Q: What does optB86b-vdW give for Sc2RuAu (space group Fm-3m)?
A: The V/N is 17.6 A^3/atom.

Q: What does HSE06 give for Mg$_2$Cd$_3$SeTe$_4$ (space group Cm)?
A: The theoretical E$_g$^dir is 2.029 eV.

Task: estimate the SCAN+rVV10 result for InB$_6$Sb$_7$ (space group R3) (remark: doubtful: it includes the strain energy of another functional's geometry).
Answer: formation energy per atom 0.41 eV per atom

Q: What does PBEsol give for Sc$_2$AgCu$_2$ (space group I4/mmm)?
A: The elastic modulus C$_{33}$ is 129.1 GPa, the elastic modulus C$_{44}$ is 50.78 GPa, the ν$_H$ is 0.334, the longitudinal wave speed c$_L$ in a polycrystal is 4.864 km s⁻¹, the transverse acoustic velocity v$_T$ in polycrystalline form is 2.427 km s⁻¹ and the Debye temperature Θ$_D$ from the average sound velocity is 318.5 K.

Task: estimate the r2SCAN result for CaSb (space group P63/mmc) (+1.5% biaxial strain in the (0001) plane) (remark: doubtful: the k-mesh, or the interpolation on it, may be too coarse).
Answer: V/N 33.4 A^3/atom

Task: estimate the vdW-DF3-opt1 result for CaMgZn2Se4 (space group Imm2) (remark: doubtful: a label or description may not fit the structure that was computed).
Answer: theoretical bandgap energy 1.53 eV

Q: What does PBEsol give for Pb3In2O5Se (space group P4/mmm)?
A: The V/N is 17.0 A^3/atom.

Task: estimate the N12 result for MgNbFeAl (space group F$\bar{4}$3m).
Answer: lowest ω$_{opt}$(Γ) (< 0 if imaginary) 207.1 cm-1 and birefringence Δn (n$_e$ − n$_o$) 0.000

Q: What does PBEsol give for GdCuF$_6$ (space group R$\bar{3}$m)?
A: The magnetic moment per atom is 1.12 μB/atom.

Task: estimate the PBEsol result for CuFeS2 (space group I-4) (+4.5% uniaxial strain along [001]).
Answer: mean transverse normal strain -1.887 %

Task: estimate the PBEsol+SOC result for Tm$_2$O$_2$Se (space group P$\bar{3}$m1).
Answer: theoretical bandgap energy 0.00 eV

Q: What does evGW0@r²SCAN give for CaGe$_4$O$_9$ (space group C2) (-0.5% biaxial strain parallel to (010))?
A: The theoretical bandgap energy is 6.08 eV.

Task: estimate the HSE06 result for Ca$_2$Ta$_2$O$_7$ (space group Fd$\bar{3}$m) (uniaxially strained by +1% along [110]).
Answer: theoretical bandgap energy 3.75 eV

Q: What does r2SCAN give for Fe$_3$Ni$_2$ (space group P4/mmm) (uniaxially strained by +0.8% along [100])?
A: The DOS within ~0.2 eV of E$_F$ is 0.665 states/eV per atom, the spin polarisation near the Fermi level is -60.93 %, the maximum local spin moment is 2.959 μB, the ΔE vs. the undeformed cell is 0.618 meV atom⁻¹ and the uniaxial stress (+ tensile, − compressive) is 1.884 GPa.
When unstrained Fe0.6Ni0.4 (alloy, Fm-3m) is measured, the ordered moment is 2.44 μB (polycrystal, for Fe, 298 K, disordered, neutron scattering).

Q: What does HSE06 give for Li2AgAsSeS3 (space group Cm) (-2.4% biaxial strain in the (100) plane)?
A: The maximum first-shell bond length around silver is 2.695 Å and the strain perpendicular to the (100) plane is 1.883 %.

Task: estimate the r2SCAN result for Pb$_2$ScBiSn$_2$O$_9$ (space group Cmmm) (constrained to the Ba$_2$ScBiSn$_2$O$_9$ lattice).
Answer: E$_{onset}$ (α = 10 μm⁻¹) 3.143 eV, R at 589 nm 21.19 %, real refractive index (589 nm) 2.706, extinction coefficient κ (λ = 589 nm) 0.000, real refractive index (193 nm) 2.146 and extinction coefficient κ (λ = 193 nm) 1.706

Q: What does r²SCAN+rVV10 give for C$_5$FeO$_5$ (space group C2/c) (-2% biaxial strain parallel to (001)) (remark: doubtful)?
A: The directionally averaged hole effective mass (harmonic mean) is 5.745 m₀.

Task: estimate the HSE06 result for Ag$_2$SnS$_2$Te (space group Imm2).
Answer: theoretical E$_g$^dir 0.997 eV

Task: estimate the MACE-MPA-0 (machine-learned potential) result for LiZrNiIn (space group P4$_2$22).
Answer: V/N 16.9 A^3/atom

Q: What does rev-vdW-DF2 give for SO$_2$Cl$_2$ (space group Fdd2) (P = 1 GPa) (remark: doubtful: it relaxed to a cell whose proportions differ from the given one's by over 8%)?
A: The theoretical E$_g$^dir is 3.581 eV.

Task: estimate the HISS result for Fe7InN2 (space group Fm-3m) (+1.5% biaxial strain in the (001) plane, other dimensions held) (remark: doubtful).
Answer: magnetic moment per atom 1.81 μB/atom

Q: What does GFN1-xTB (tight binding) give for ordered GaP$_{0.5}$As$_{0.5}$ (space group R$\bar{3}$m)?
A: The isotropic shear modulus μ (Hill approximation) is 28.46 GPa, the VRH Young's modulus is 72.50 GPa, the elastic modulus C$_{11}$ is 80.53 GPa, the elastic modulus C$_{12}$ is 30.53 GPa, the elastic modulus C$_{13}$ is 33.08 GPa and the elastic modulus C$_{33}$ is 141.9 GPa.

Q: What does rVV10 give for C$_5$H$_{10}$N$_2$Te$_2$ (space group C2/c) (P = 6 GPa)?
A: The electron effective mass m* is 1.03 m₀.

Q: What does r²SCAN+rVV10 give for In$_2$Ge$_2$O$_5$ (space group P$\bar{3}$m1)?
A: The V/N is 13.3 A^3/atom.

Task: estimate the r2SCAN result for V$_2$GaB (space group P6$_3$/mmc).
Answer: elastic modulus C$_{33}$ 295.0 GPa, elastic modulus C$_{44}$ 144.9 GPa, ν$_H$ 0.230, longitudinal wave speed c$_L$ in a polycrystal 7.200 km s⁻¹, transverse acoustic velocity v$_T$ in polycrystalline form 4.264 km s⁻¹ and Debye temperature Θ$_D$ from the average sound velocity 608.5 K

Task: estimate the PET-OMat-S (machine-learned potential) result for Yb$_2$O$_2$Se (space group P$\bar{3}$m1) (P = 3 GPa).
Answer: B$_0$ 133 GPa

Task: estimate the LDA result for GdGaO$_3$ (space group Pm$\bar{3}$m) (constrained to the LaGaO$_3$ lattice).
Answer: magnetic moment per atom 1.40 μB/atom

Q: What does r2SCAN give for BaSrPt (space group P4/nmm)?
A: The DOS within ~0.2 eV of E$_F$ is 0.583 states/eV per atom, the elastic modulus C$_{11}$ is 39.63 GPa, the elastic modulus C$_{12}$ is 16.37 GPa, the elastic modulus C$_{13}$ is 29.21 GPa, the elastic modulus C$_{33}$ is 51.32 GPa and the elastic modulus C$_{44}$ is -13.60 GPa.

Q: What does r2SCAN give for Ti$_2$TaGe$_3$ (space group Cmmm)?
A: The DOS within ~0.2 eV of E$_F$ is 0.508 states/eV per atom.

Task: estimate the PET-OMat-S (machine-learned potential) result for Hf$_2$CN (space group I4$_1$/amd).
Answer: V/N 12.1 A^3/atom

Task: estimate the PBEsol result for Rb$_2$SCl$_4$ (space group I4/mmm) (remark: without LO-TO splitting).
Answer: highest Γ-point phonon frequency 264 cm-1

Q: What does rVV10 give for MoSnS2Se2 (space group C2/m)?
A: The DOS within ~0.2 eV of E$_F$ is 0.458 states/eV per atom, the isotropic shear modulus μ (Hill approximation) is 24.13 GPa, the VRH Young's modulus is 60.45 GPa and the ν$_H$ is 0.253.